First-principles data

sapphire (Al₂O₃), point defect Oᵢ, C1 geometry, q = +1 | HSE06 at r²SCAN's lattice | bond length O-O (at the defect): 1.321 Å
Pca2_1 Hf₀.₅Zr₀.₅O₂:(Al,Y) with 3.12% Al and 3.12% Y on the cation sublattice and 1.56% charge-compensating V_O on the O sublattice, zero external stress, one Hf₁₅Zr₁₅AlYO₆₃ SQS supercell, one domain, index 1 for the long axis and 3 for the polar axis, pointing along P relative to fluorite | HSE06 (remark: not checked against measurements) | piezoelectric constant e33: -1.36 C/m² | piezoelectric constant e31: -2.00 C/m² | piezoelectric constant e32: -1.51 C/m² | piezoelectric constant e15: -0.29 C/m² | piezoelectric constant e24: 0.64 C/m²
isolated neutral N–Xe diatomic system, head-on impact, CM-frame energies, lowest electronic state obtained | scalar-relativistic CCSD(T) (remark: not checked against measurements) | distance of closest approach (at 1 eV): 2.375 Å | distance of closest approach (at 3 eV): 1.804 Å | distance of closest approach (at 10 eV): 1.439 Å | distance of closest approach (at 30 eV): 1.197 Å | distance of closest approach (at 100 eV): 0.936 Å | distance of closest approach (at 300 eV): 0.683 Å
zb-Ga₀.₇₅Sc₀.₂₅N:In with In on 12.5% of cation sites, 0 GPa, Ga₃₀Sc₁₂In₆N₄₈ quasirandom supercell, single configuration | r²SCAN+rVV10 | mean Bader charge of Ga: 1.63 e | mean Bader charge of Sc: 1.88 e | mean Bader charge of In: 1.51 e | mean Bader charge of N: -1.68 e
H₃PO₄-assisted hydrolysis of the Si–O bond in the SiO₂ cluster model Si(OSiH₃)₂(OCH₃)-OSiH₃ in aqueous solution, with 3 extra explicit water molecules and 1 M etchant, via an associative route other than the lowest route identified | PBE0-D3(BJ)/SMD//B3LYP-D4 (remark: this method missed its lab check) | Gibbs energy barrier at 25 °C (largest rise from the reactants or any minimum reached first): 116.3 kJ/mol
interstitial H2O (molecular or as 2 OH) in a-In-Ga-Zn-O with In:Ga:Zn = 4:1:1, at a site beside a void where it rests at charge 0 as two hydroxyls, with O bonded to Ga at 1.86 Å, In at 2.19 Å, and O bonded to Zn at 2.10 Å, In at 2.25 Å, In at 2.27 Å | DD-PBE0 (remark: a learned potential made the glass; not checked against measurements, and a related check on crystals missed; one site in one model) | energy as two hydroxyls less that as the whole molecule: -0.59 eV
wurtzite Al₀.₇₅Sc₀.₂₅N doped with 16.7% La on the cation sites, (0001) epitaxial film, 0% biaxial strain, alloy modeled by one Al₂₈Sc₁₂La₈N₄₈ SQS, polarization reversal of 48 formula units along the lowest path found without constraints | r²SCAN+rVV10 (remark: not checked against measurements) | switching barrier: 27.3 meV per formula unit
gas-phase formation of Sn(SiH₃)Cl and HCl from SnCl₂ and SiH₄ by silylation | transition-state theory with Eckart tunneling on r²SCAN-D4//ωB97X-D3(BJ) (remark: not checked against measurements) | log10 of the rate constant in cm³ molecule⁻¹ s⁻¹ (100 °C, high-pressure limit): -29.1 | log10 of the rate constant in cm³ molecule⁻¹ s⁻¹ (200 °C, high-pressure limit): -25.5 | log10 of the rate constant in cm³ molecule⁻¹ s⁻¹ (300 °C, high-pressure limit): -23.2 | log10 of the rate constant in cm³ molecule⁻¹ s⁻¹ (400 °C, high-pressure limit): -21.5
the reaction CH3CHCH2* → CH3CHCH* + H* on Ru(0001) | harmonic transition-state theory on optB88-vdW//rev-vdW-DF2 (remark: the same calculation in rev-vdW-DF2 missed its lab check on barriers) | log10 of the forward rate constant in s⁻¹ (200 °C): 11.1 | log10 of the forward rate constant in s⁻¹ (300 °C): 11.5 | log10 of the forward rate constant in s⁻¹ (400 °C): 11.7 | log10 of the backward rate constant in s⁻¹ (300 °C, per site at unit coverages): 7.7 | log10 of the reaction probability per collision from the gas (300 °C): 0.0
HfCl4 adsorbed on 4H-SiC(000-1), with one H on each top C atom, coverage 1.02 per nm², intact | r²SCAN+rVV10 (remark: not checked against measurements) | adsorption energy (negative if bound): -0.38 eV
B-Ta₂O₅ (space group C2/c, #15), point defect Ptᵢ | HSE06 (remark: a lower state may be missing; a further charge may be stable; this method missed its lab check) | lowest stable charge: 0.00 e
dissociative ionization of gas-phase MnCl₃ by electron impact to give MnCl₂⁺ + Cl + 2e⁻ | PBE0-D3(BJ)//ωB97X-D3(BJ) (remark: not checked against measurements) | thermochemical threshold energy at 0 K: 12.33 eV
beta-Si₃N₄, point defect As_Si, charge -2, spin 1/2, about C1 symmetry, nucleus: Si with 4 N at 1.64 to 1.78 Å, 3.54 Å from the atom with the most spin | HSE06 (remark: this charge is never the stable one) | net spin on the atom (in its Voronoi cell): 0.014 electrons | net p spin on the atom (in its PAW sphere): 0.004 electrons | net d spin on the atom (in its PAW sphere): 0.005 electrons
Ge(100)-(2×1), with one H on each dimer atom, etch step (*Ge)GeF3 + H2O(g) → *GeH + GeF3(OH)(g) (H2O breaking the last Ge-Ge back bond; once the site has reacted with 2 HF), 1.28 nm² cell | r²SCAN+rVV10 | Ge-O distance at the transition state (a bond that the reaction forms): 1.89 Å | Ge-H distance at the transition state (a bond that the reaction forms): 1.79 Å | O-H distance at the transition state (a bond that the reaction breaks): 1.36 Å | Ge-Ge distance at the transition state (a bond that the reaction breaks): 2.86 Å | lower bound on the transition state's imaginary frequency: 1259 cm-1
TiN (space group Fm3̄m, #225), (210) cleavage, interlayer spacing 0.95 Å at the cut, mixed Ti/N termination on both faces | r²SCAN (remark: r2SCAN probably overstates the clean faces' magnetism) | traction (at a rigid opening of 1.05 Å): 27.3 GPa | traction (at a rigid opening of 1.4 Å): 17.7 GPa | traction (at a rigid opening of 1.9 Å): 8.85 GPa | traction (at a rigid opening of 2.6 Å): 3.65 GPa | traction (at a rigid opening of 3.6 Å): 1.15 GPa
the reaction Al(N(CH3)2)Cl2* → AlCl2* + N(CH3)2* on Al/Sc-terminated Al3Sc(111) | harmonic transition-state theory on RPBE//rev-vdW-DF2 | log10 of the forward rate constant in s⁻¹ (200 °C): 4.1 | log10 of the forward rate constant in s⁻¹ (300 °C): 5.8 | log10 of the forward rate constant in s⁻¹ (400 °C): 7.0 | log10 of the backward rate constant in s⁻¹ (300 °C, per site at unit coverages): 7.0 | log10 of the reaction probability per collision from the gas (300 °C): -5.8
the product complex of the gas-phase ligand exchange RuCl2(CO)3 + Si2H6 → RuHCl(CO)3 + SiH3SiH2Cl, singlet | ωB97X-D3(BJ) | Si-Cl distance (bond that the reaction forms): 2.14 Å | Si-Cl Mayer bond order (bond that the reaction forms): 0.87
adsorbate-free Cu(111) paired with hydroxylated monoclinic-phase ZrO₂(1̄11) bearing 4.5 bridging OH per square nanometre, initial uptake of (cyclopentadienyl)tris(dimethylamido)hafnium with no inhibitor, at 10 Pa precursor | transition-state theory on optB88-vdW//r²SCAN+rVV10 (no better than guessing on published processes) (remark: r2SCAN+rVV10 missed its lab check on sticking probabilities; first steps on ideal surfaces, not a film's selectivity; this approach missed its lab check on selectivity; uptake on Cu(111) may be too high) | log10 of the uptake rate on Cu(111) over that on ZrO2 (150 °C): -0.1 | log10 of the uptake rate on Cu(111) over that on ZrO2 (250 °C): -0.7 | log10 of the uptake rate on Cu(111) over that on ZrO2 (350 °C): -0.9
SiO₂/4H-SiC(112̄0), Si atom (bonded to 3 C at 1.91 to 2.07 Å; 0.0 Å from the defect's centre; 0.6 Å into the 4H-SiC from the interface) at a Si dangling bond (backed by three C) (charge -1; 0.6 Å into the 4H-SiC from the interface) in a stack | HSE06 ΔSCF (remark: atoms' shifts narrowly missed their lab check; one small model of the interface; the frozen core made Si's shifts 12% too large in test molecules) | core-level Si 2p binding-energy shift (relative to the same atom without the defect): -2.02 eV
gaseous RhH2F⁺, quartet, rearranged, cation of: fluorodihydridorhodium | r²SCAN-D4//ωB97X-D3(BJ) (remark: a ground state's spin is unsure) | electronic energy of the doublet relative to the quartet: 0.11 eV
tBuNH2 adsorbed on Si(100)-(2×1), with one Cl on each dimer atom, coverage 0.85 per nm², reacted: its N on 1 Si, Cl came loose from the slab, and in the surface 1 Si-Cl bond opened | r²SCAN+rVV10 (remark: not checked against measurements; other products may be lower) | reactive adsorption energy from the gas (negative if exothermic): -0.34 eV
H-terminated Si₀.₇₅Ge₀.₂₅(001)-(2×1), pseudomorphically strained to Si (−1.0%), reaction Si2H6(g) + H* → SiH3* + SiH4(g) (exchange with a surface group; the molecule's Si atom gives one of its own H atoms to the leaving group, and takes the surface's) at a surface Si atom, lateral cell area of 2.36 nm² | transition-state theory on HSE06-D3(BJ)//r²SCAN+rVV10 (remark: not checked against measurements; one random arrangement of the alloy) | log10 of the rate of crossing the barrier in s⁻¹ (from the gas at 1 Torr, per free site, 400 °C): -8.2 | log10 of the rate of crossing the barrier in s⁻¹ (from the gas at 1 Torr, per free site, 600 °C): -5.7 | log10 of the rate of crossing the barrier in s⁻¹ (from the gas at 1 Torr, per free site, 800 °C): -4.1 | log10 of the rate of crossing the barrier in s⁻¹ (from the gas at 1 Torr, per free site, 1000 °C): -3.0 | log10 of the rate constant of crossing the barrier in s⁻¹ (from the adsorbed state, 400 °C): -1.4 | log10 of the rate constant of crossing the barrier in s⁻¹ (from the adsorbed state, 600 °C): 1.8
gas-phase reaction Ge(guan)2 → Ge(guan) + guan, guan: N,N'-diisopropyl-2-dimethylamidoguanidinato | a collision-limit estimate on r²SCAN-D4//PBE0-D3(BJ) (remark: not checked against measurements) | log10 of an upper bound on the high-pressure rate constant in s⁻¹ (200 °C): -7.3 | log10 of an upper bound on the high-pressure rate constant in s⁻¹ (300 °C): -2.3 | log10 of an upper bound on the high-pressure rate constant in s⁻¹ (400 °C): 1.3
InGaZnO₄ in the amorphous phase, O atom (bonded to 2 In and 1 Ga; 3.11 Å from the defect) at an O vacancy holding one H (charge +1; as H on metal; the missing O was bonded to 1 In, 1 Ga and 2 Zn; nearest metals Ga at 2.0 Å, Zn at 2.2 Å, Zn at 2.4 Å, In at 3.0 Å and Ga at 3.1 Å) | LAK on r²SCAN geometries (remark: such values missed their lab check; a learned potential made the glass) | quadrupole coupling C_Q of ¹⁷O: 3.68 MHz
wurtzite-structure AlN alloyed with Sc at 41.7% cation-site occupancy, Sc atoms filling entire columns along c, fully relaxed Al₂₈Sc₂₀N₄₈ supercell | r²SCAN+rVV10 | longitudinal sound speed along c at open circuit: 8.56 km/s
bare RuAl(110), Cl atom (bonded to Al and 2 Ru of the surface; one of 2 alike) of reacted WCl6 (split into Cl4W (on Al and Ru) and 2 × Cl (on Al and Ru)), coverage 1.00 per nm² | r²SCAN ΔSCF on r²SCAN+rVV10 geometries (remark: its lab check passed, but had no case like this; other products may be lower) | core-level Cl 2p3/2 binding energy (from the Fermi level, calibrated to one measured line): 198.78 eV
single Al adatom on Al(111) with the in-plane lattice compressed by 3% in both directions | transition-state theory on r²SCAN+rVV10 (remark: not checked against measurements; only a scale, as the barrier is under 3 kT) | rate per path of hopping in the easiest direction (25 °C): 1e+12 s⁻¹ | rate per path of hopping in the easiest direction (100 °C): 1.3e+12 s⁻¹ | rate per path of hopping in the easiest direction (250 °C): 1.6e+12 s⁻¹ | rate per path of hopping in the easiest direction (400 °C): 1.9e+12 s⁻¹
dissociative attachment of a free electron to InH₂I (gas phase, products InHI⁻ and H) | PBE0-D3(BJ)//ωB97X-D3(BJ) (remark: not checked against measurements) | thermochemical threshold energy at 0 K: 0.50 eV
bare (111)-oriented nickel surface, ordered monolayer of the thiol C4H10S (R-SH → RS* + ½ H2, R = butyl), 4.81 molecules/nm², 1 per cell | rev-vdW-DF2 | number of gauche bonds in the tails: 0 per cell | mean number of bonds to the surface: 3 per molecule | mean bond length from the molecule's S to the surface's Ni: 2.31 Å
the gas-phase ion-pair formation e⁻ + Al(CF3)2 → Al(CF3)⁺ + CF3⁻ + e⁻ | PBE0-D3(BJ)//ωB97X-D3(BJ) (remark: not checked against measurements) | thermochemical threshold energy at 0 K: 8.62 eV
non-crystalline In–Ga–Zn oxide with [In]:[Ga]:[Zn] = 3:2:1, In atom (bonded to 6 O at 2.11 to 2.39 Å), melt-quench model no. 1, without defects | r²SCAN with semicore states (remark: such values missed their lab check, which had only other elements; a learned potential made the glass) | quadrupole coupling C_Q of ¹¹⁵In: 182 MHz
a-SiO₂ (4.1 OH/nm²), reaction O-[C3H9Si]* + InCp → O-In* + [C3H9Si]C5H5 (InCp = (cyclopentadienyl)indium) at a full inhibitor layer of (dimethylamino)trimethylsilane (bound by SiMe3(NMe2) + H* → SiC3H9* + C2H7N; 2.8 per nm²), less one molecule per cell,, A = 1.45 nm², P = 10 Pa | transition-state theory on optB88-vdW//r²SCAN+rVV10 (remark: not checked against measurements; one patch of a glass that a learned potential made; the slab has a lower form; with estimated vibrations) | log10 of the rate constant of the reaction from the adsorbed state in s⁻¹ (250 °C): -11.6